DFT results

optB88-vdW on rev-vdW-DF2 geometries gives an ordered monolayer of the amine C10H6F17N (R-NH2 → RNH2*, R = 1H,1H,2H,2H-perfluorodecyl) on clean Al(111) (Γ = 3.63 molecules nm⁻², 1/cell) (remark: this kind of calculation missed its lab check; such changes were mostly too negative; noisy by about 0.05 eV; a thicker slab binds a little more weakly) a change in work function on coating of -1.23 eV. BEEF-vdW on rev-vdW-DF2 geometries gives an ordered monolayer of the sulfonic acid C18H38O3S (R-SO3H → RSO3* + H*, R = octadecyl, H* on a surface anion) on unpassivated (10-10) face of wurtzite ZnO (Γ = 2.98 molecules nm⁻², 1/cell) (remark: this kind of calculation missed its lab check; such changes were mostly too negative) a change in work function on coating (the step in the vacuum level, with no band bending) of 0.13 eV.